First-principles data

r2SCAN ΔSCF on r2SCAN+rVV10 geometries predicts that a surface Mo atom (bonded to 10 Mo, and to C of the adsorbate; 0.1 Å above the adsorbate-free surface's top heavy atom; one of 2 alike) beside intact adsorbed C2H2 on pristine Mo(110) (surface coverage 0.89 nm⁻²) has a Mo 3d5/2 binding energy (referenced to the Fermi level, calibrated to one measured line) of 227.80 eV, a Mo 3d5/2 chemical shift referenced to the substrate's own Mo 3d5/2 line of -0.10 eV, an initial-state component of the Mo 3d5/2 binding energy shift with respect to the substrate line of -0.01 eV and a final-state (screening) contribution to the Mo 3d5/2 binding energy shift from the substrate line of -0.09 eV.
PBEsol ΔSCF on r2SCAN+rVV10 geometries predicts that a Mo atom (bonded to 6 F, and to As of the surface) of intact adsorbed MoF6 on clean GaAs(110) (surface coverage 0.74 nm⁻²) (remark: its lab check passed, but had no case like this; its calibration, in a metal, may not carry over; less sure, as electrons probably drifted into a level that the hole pulls down; functionals disagree widely; less sure for a transition metal in a compound) has a binding energy E_b of the molybdenum 3d5/2 level with respect to the vacuum level of the surface without adsorbates (calibrated to one measured line) of 237.13 eV.
PBEsol ΔSCF on r2SCAN+rVV10 geometries predicts that a Mo atom (in C12H31MoN4, which has no bond to the surface; bonded to 4 N) of reacted Mo(NtBu)2(NMe2)2 (turned into C12H31MoN4 (with H from the slab, with no bond to the surface)) on Ru(0001), with a full layer of H in fcc hollows (coverage 0.63 per nm²) (remark: its lab check passed, but had no case like this; its calibration, in a metal, may not carry over; other products may be lower; a charge-transfer final state, so the main line may lie higher; less sure for a transition metal in a compound) has a Mo 3d5/2 binding energy (referenced to the Fermi level, calibrated to one measured line) of 230.10 eV.
r2SCAN ΔSCF on r2SCAN+rVV10 geometries gives a Mo atom (bonded to 2 O and 2 Cl, and to O of the surface) of intact adsorbed MoO2Cl2 on clean wurtzite ZnO(10-10) (surface coverage 0.75 nm⁻²) (remark: its lab check passed, but had no case like this; partly dissociated, with a bond stretched by over 18%; its calibration, in a metal, may not carry over; at best metastable, as a reacted form is lower; less sure, as electrons probably drifted into a level that the hole pulls down; functionals disagree widely; less sure for a transition metal in a compound) a binding energy E_b of the molybdenum 3d5/2 level with respect to the vacuum level of the surface without adsorbates (calibrated to one measured line) of 237.59 eV.